## Mg₄As₂Te (space group I-4m2)
HSE06+D3 results
volume: 25.2 Å³/atom

## Mn₅Co₂N (space group Cmmm)
r²SCAN results
volume: 11.9 Å³/atom

## RhAuAl2 (space group Cmme)
r²SCAN results
volume: 14.7 Å³/atom

## LuAl₄ (space group Imma)
r²SCAN results
volume: 17.9 Å³/atom

## Sc6In2N5 (space group P63/mmc)
r²SCAN results
volume: 14.2 Å³/atom

## V₄Ni₁₂Cu₃Zn (space group P2₁/m)
r²SCAN results
volume: 11.1 Å³/atom

## CsTlCaSi4O10 (space group P-1)
GGA-PBEsol results
volume: 16.4 Å³/atom

## NaAg₃Hg₂Ge₂S₈ (space group P-4)
r²SCAN results
volume: 23.6 Å³/atom

## Ta₃WNS (space group P4mm)
r²SCAN+rVV10 results
volume: 14.9 Å³/atom

## CsCl-type NiBe
r²SCAN results
volume: 8.7 Å³/atom

## Hf₂AuC (space group Pmmn)
r²SCAN results
volume: 16.4 Å³/atom

## Gd₃ZrO₅N (space group Cmc2₁)
HSE results
volume: 14.9 Å³/atom

## Hf₁₈C₁₂Te₅ (space group P-62m)
r²SCAN results
volume: 16.0 Å³/atom

## GdCu₈Mg₃InSi₃Te₄Se₁₂ (space group Pm)
r²SCAN results
volume: 23.9 Å³/atom

## MgZn₅Ti₁₂O₃₀ (space group P1)
r²SCAN results
volume: 11.4 Å³/atom

## Ge2MoO6 (space group C2/m)
r²SCAN+rVV10 results
volume: 9.9 Å³/atom

## NbZnGaAl (space group Pmmm)
r²SCAN results
volume: 15.2 Å³/atom

## CaMg₂Mn₂(CN₂)₅ (space group C2/m)
r²SCAN+rVV10 results
volume: 11.5 Å³/atom

## ScHfTaO6 (space group Pbcn)
HSE results
volume: 11.8 Å³/atom

## CrMoO₄ (space group P2₁/c)
r²SCAN+U results
volume: 10.6 Å³/atom

## V₂Tc (space group I4/mmm)
r²SCAN results
volume: 13.4 Å³/atom

## W₉TeO₃₀ (space group Pmma)
HSE results
volume: 13.7 Å³/atom

## Ba₂FeS₄ (space group P2₁/m)
r²SCAN+rVV10 results
volume: 25.7 Å³/atom

## GeOsS (space group P2₁/c)
r²SCAN+rVV10 results
volume: 16.0 Å³/atom